First-principles data

* heavily doped GaAs (F-43m) with 3.12% substitution of As by Cl ([Cl] = 6.9×10²⁰ cm⁻³), periodic array of neutral dopants, at the undoped r2SCAN lattice, site symmetry mm2: r²SCAN average relative lattice constant change expected on relaxing the supercell 0.061 %, (Δa/a)/N_dopant 0.88 Å3
* cubic SrTiO3 (Pm-3m) with Y at 12.5% of the Sr positions and a dopant density of 2.1 × 10²¹ /cm³, neutral dopants on a regular lattice, r2SCAN cell of the dopant-free crystal: r²SCAN (remark: not checked against measurements; forms that distort the whole host were lower) average relative lattice constant change expected on relaxing the supercell -0.167 %, (Δa/a)/N_dopant -0.80 Å3, calculated Eg(strained) − Eg(unstrained) for the dopant-induced lattice strain alone 0.011 eV
* heavily doped SiGe (F-43m) with 1.56% substitution of Ge by V ([V] = 3.7×10²⁰ cm⁻³), ordered alloy, neutral dopants in a periodic supercell, undoped r2SCAN lattice parameters: r²SCAN (remark: not checked against measurements) average relative lattice constant change expected on relaxing the supercell 0.058 %, (Δa/a)/N_dopant 1.60 Å3, calculated Eg(strained) − Eg(unstrained) for the dopant-induced lattice strain alone 0.003 eV
* In_Zn-doped cubic ZnS (F-43m) at 1.56% Zn-site occupancy (4.0×10^20 cm^-3), neutral dopants on a regular lattice, r2SCAN cell of the dopant-free crystal: r²SCAN (remark: not checked against measurements) average relative lattice constant change expected on relaxing the supercell 0.243 %, (Δa/a)/N_dopant 6.08 Å3, calculated Eg(strained) − Eg(unstrained) for the dopant-induced lattice strain alone -0.034 eV
* Zr-substituted 2H-WSe2 (P63/mmc, 4.17% of W replaced, N_Zr = 6.7×10²⁰ cm⁻³), charge-neutral periodic doped supercell of the layered bulk, at the pristine r2SCAN+rVV10 lattice parameters: r2SCAN+rVV10 (remark: not checked against measurements; rough, as the carriers share unlike valleys) average relative lattice constant change expected on relaxing the supercell 0.170 %, lattice strain Δc/c₀ at zero stress -0.745 %, linear strain transverse to c on releasing the cell constraint 0.627 %, (Δa/a)/N_dopant 2.53 Å3, calculated Eg(strained) − Eg(unstrained) for the dopant-induced lattice strain alone -0.042 eV
* V-doped Si (Fd-3m, 3.12 at.% substitutional V, 1.5×10²¹ cm⁻³), neutral dopants on a regular lattice, r2SCAN cell of the dopant-free crystal: r²SCAN average relative lattice constant change expected on relaxing the supercell 0.344 %, (Δa/a)/N_dopant 2.22 Å3
* heavily doped InAs (F-43m) with 1.56% substitution of In by B ([B] = 2.8×10²⁰ cm⁻³), neutral dopants in a periodic supercell, undoped r2SCAN+rVV10 lattice parameters: r²SCAN (remark: not checked against measurements) average relative lattice constant change expected on relaxing the supercell -0.328 %, (Δa/a)/N_dopant -11.82 Å3, calculated Eg(strained) − Eg(unstrained) for the dopant-induced lattice strain alone 0.054 eV
* Zr-substituted 2H-MoSe2 (P63/mmc, 4.17% of Mo replaced, N_Zr = 6.7×10²⁰ cm⁻³), charge-neutral periodic doped supercell of the layered bulk, at the pristine r2SCAN+rVV10 lattice parameters: r2SCAN+rVV10 (remark: not checked against measurements; rough, as the carriers share unlike valleys) average relative lattice constant change expected on relaxing the supercell 0.156 %, lattice strain Δc/c₀ at zero stress -0.856 %, linear strain transverse to c on releasing the cell constraint 0.662 %, (Δa/a)/N_dopant 2.33 Å3, calculated Eg(strained) − Eg(unstrained) for the dopant-induced lattice strain alone -0.054 eV
* BP (F-43m) with O on 6.25% of the P sites (2.7×10²¹ cm⁻³), periodic array of neutral dopants, at the undoped r2SCAN lattice, site symmetry 3m: r²SCAN (remark: not checked against measurements) average relative lattice constant change expected on relaxing the supercell -0.584 %, (Δa/a)/N_dopant -2.18 Å3, calculated Eg(strained) − Eg(unstrained) for the dopant-induced lattice strain alone -0.024 eV
* BP:Be (F-43m, [Be] = 2.7×10²¹ cm⁻³, 6.25% of the B sublattice), neutral dopants on a regular lattice, r2SCAN cell of the dopant-free crystal: r²SCAN (remark: not checked against measurements) average relative lattice constant change expected on relaxing the supercell 0.500 %, (Δa/a)/N_dopant 1.87 Å3, calculated Eg(strained) − Eg(unstrained) for the dopant-induced lattice strain alone 0.021 eV
* Si3Ge (P-4m2) with Ga on 1.56% of the Ge sites (1.9×10²⁰ cm⁻³), ordered alloy, periodic array of neutral dopants, at the undoped r2SCAN lattice: r²SCAN (remark: not checked against measurements) average relative lattice constant change expected on relaxing the supercell 0.002 %, lattice strain Δc/c₀ at zero stress 0.016 %, linear strain transverse to c on releasing the cell constraint -0.005 %, (Δa/a)/N_dopant 0.12 Å3, calculated Eg(strained) − Eg(unstrained) for the dopant-induced lattice strain alone -0.001 eV
* InP:B (F-43m, [B] = 1.2×10²¹ cm⁻³, 6.25% of the In sublattice), neutral dopants in a periodic supercell, undoped r2SCAN+rVV10 lattice parameters: r²SCAN (remark: not checked against measurements) average relative lattice constant change expected on relaxing the supercell -1.422 %, (Δa/a)/N_dopant -11.60 Å3, calculated Eg(strained) − Eg(unstrained) for the dopant-induced lattice strain alone 0.249 eV